Calculated properties

Within HISS, a (100) thin film of BeSiTe4Tl2 (~8 Å thick, indexed on the ordered crystal's axes, outermost Te replaced by Se) is found to have a theoretical minimum direct band gap of 1.423 eV.
Within HSE06, the (0 0 1) facet of Au3Ca2Pd2 (#12) (6.4 Å thick film) is found to have a theoretical band-gap energy of 0.0 eV.
Within LDA+U, AsFe2PSe2 (#4) (remark: doubtful: it includes the strain energy of another functional's geometry) is found to have a ΔH_mix relative to FePSe (P21/c) and FeAsSe (P21/c) of 11.05 meV/atom.
Within LDA, an antimony substitutional on sulfur (SbS) (next to 5 Cd and 1 Sn) in Cd3S4Sn (#123) (on 1 of 16 sublattice sites) (remark: doubtful: it includes the strain energy of another functional's geometry) is found to have a substitutional energy of 1.9 eV.
Within r2SCAN, the (110) surface of Nb4Ru5Zn (P4/mmm) (8.9 Å film) is found to have a mean nearest-neighbour distance of 2.580 Å, a slab thickness between the outermost nuclei of 7.122 Å and a shortest interatomic distance of 2.458 Å.
Bi4MnRu (#10) was studied in r2SCAN, where its calculated density equals 10.57 g/cc, its mean nearest-neighbour distance equals 2.761 Å, its unit-cell edge length a equals 6.246 Å, its unit-cell parameter b equals 3.506 Å, its length of lattice vector c equals 7.115 Å and its lattice angle β of the conventional cell equals 90.50 degrees.
The (10-10) facet of Co3La2Ru (#194) (4.4 Å thick film) was studied in r2SCAN (remark: doubtful), where its work function equals 2.2 eV.
Within vdW-DF2, Co5Mn4Ni (#123) is found to have an average DOS within approximately ±0.4 eV of the Fermi level of 1.152 states/eV per atom, a spin polarization near the Fermi level of 5.07 % and a largest local magnetic moment (spin contribution) of 3.039 μB.
Within r2SCAN, the (11-20) facet of SSe2TeZn4 (#160) (8.0 Å thick film) is found to have a surface energy σ of 0.3 J/m^2.
Within r2SCAN+SOC, a neutral copper vacancy (VCu) in CuMgZr4 (#123) (24-atom supercell) is found to have an average DOS within approximately ±0.4 eV of the Fermi level of 0.774 states/eV per atom.
Within r2SCAN, a strontium substitutional on calcium (SrCa) in CaRh3Sn2 (#183) (on 1 of 6 sublattice sites) is found to have a substitutional energy of 0.0 eV.
Within r2SCAN+SOC, C2Ge3 (#44) is found to have a theoretical band-gap energy of 0.0 eV.
Within r2SCAN, a neutral oxygen interstitial (O_i) in AgGa2Se4 (#111) (28-atom supercell) is found to have an average DOS within approximately ±0.4 eV of the Fermi level of 0.300 states/eV per atom.
The neutral oxygen self-interstitial (O_i) in BaCoO6SrW (#216) (40-atom supercell, elemental reference states) was studied in PBEsol (remark: not the ground state), where its formation energy E_f equals 1.6 eV.
Within r2SCAN, a neutral bismuth vacancy (VBi) in BiCsO2 (#15) (32-atom supercell, elemental reference states) is found to have a formation energy E_f of 4.5 eV.
Within r2SCAN, Hf2InNi4Zn (#164) is found to have a formation energy of -0.4 eV/atom.
The (0 1 0) facet of GeHfN2O (#9) (6.2 Å thick film) was studied in SG4 (remark: doubtful: it includes the strain energy of another functional's geometry), where its surface energy σ equals 1.2 J/m^2.
Within LDA, germanium at a substitutional site (GeSe) in t-selenium (5.56% Ge-doped) is found to have a theoretical ε(lowest unoccupied) − ε(highest occupied) of 0.000 eV.
The (1 0 0) facet of AuCu2In4 (#12) (10.7 Å thick film) was studied in HISS, where its theoretical band-gap energy equals 0.0 eV.
The (0 1 0) facet of Fe2GaMn (#71) (6.0 Å thick film) was studied in PBEsol, where its surface energy σ equals 2.4 J/m^2.
Within PBEsol, AgPt (#59) is found to have a cell volume per atom of 16 Å3/atom.
The (110) surface of Nb2CrRu (P4/mmm) (6.6 Å film) was studied in PBEsol+DMFT, where its largest persistent d-electron local moment in the paramagnet equals 2.079 μB and its largest instantaneous d-shell moment m_inst equals 2.822 μB.
Within r2SCAN, Ru2VZn (#71) is found to have an average DOS within approximately ±0.4 eV of the Fermi level of 0.783 states/eV per atom, a polycrystalline shear modulus in the Voigt-Reuss-Hill approximation of 94.56 GPa, a Young's modulus (Voigt–Reuss–Hill average) of 251.9 GPa, a νH of 0.332, an aggregate compressional wave velocity VP of 6.134 km s⁻¹ and a polycrystalline transverse sound velocity of 3.078 km s⁻¹.
Within PET-OMAD-S (machine-learned potential), the (11-20) facet of NTaW (#156) (4.6 Å thick film) is found to have a surface energy σ of 2.7 J/m^2.
CuGa2LaPt4 (#166) was studied in r2SCAN, where its unit-cell edge length a equals 4.253 Å and its length of lattice vector c equals 26.72 Å.
Within GW (G₀W₀@PBE), AgHgIS (#19) is found to have a theoretical band-gap energy of 2.5 eV.
Experiment gives GaAs0.5Sb0.5 (alloy, F-43m) a band gap of 0.81 eV. ordered GaAs0.5Sb0.5 (#156) was studied in r2SCAN50 (remark: doubtful), where its theoretical maximum gap around the Fermi energy equals 2.129 eV and its theoretical ε(lowest unoccupied) − ε(highest occupied) equals 2.129 eV.
Within r2SCAN, F2MoO8P2W (#2) (remark: doubtful: it includes the strain energy of another functional's geometry) is found to have a ΔH_mix relative to WPO4F (C2/c) and MoPO4F (C2/c) of -68.34 meV/atom.
The (1 1 0) facet of Fe3Mn3Ni4 (#123) (5.2 Å thick film) was studied in PET-OMat-S (machine-learned potential), where its surface energy σ equals 2.3 J/m^2.
Within r2SCAN, the (1 0 0) facet of Cd4MnS4Se (#82) (4.6 Å thick film) is found to have a theoretical band-gap energy of 1.2 eV.
Within PBEsol, a carbon substitutional on nitrogen (CN) in AuLi7N2 (#65) (on 1 of 12 sublattice sites) is found to have a net spin magnetic moment per cell of 1.074 μB and a largest local magnetic moment (spin contribution) of 0.564 μB.
Within LDA, the (3 1 1) facet of Ir3V (#221) (3.4 Å thick film) (remark: doubtful: it includes the strain energy of another functional's geometry) is found to have a surface energy σ of 4.0 J/m^2.